DFT results

[DFT-r2SCAN] Al₂Pt (space group Fm3̄m, No. 225), fluorite type, uniaxial deformation normal to (110), transverse strains held at zero: dilatation at 1.2% applied strain in tension = 1.2 %, dilatation at 3% applied strain in tension = 3.0 %, dilatation at 6% applied strain in tension = 6.0 %, dilatation at 9% applied strain in tension = 9.0 %, dilatation at 12% applied strain in tension = 12.0 %, dilatation at 15% applied strain in tension = 15.0 %
[DFT-r2SCAN] LiF (space group Fm-3m), in tension along [110], other stresses relaxed (remark: past the first instability in r2SCAN): dilatation at 15% applied strain in tension = 10.0 %, dilatation at 17.5% applied strain in tension = 12.0 %, dilatation at 20% applied strain in tension = 14.1 %, dilatation at 22.5% applied strain in tension = 16.1 %, dilatation at 25% applied strain in tension = 18.2 %, dilatation at 27.5% applied strain in tension = 20.7 %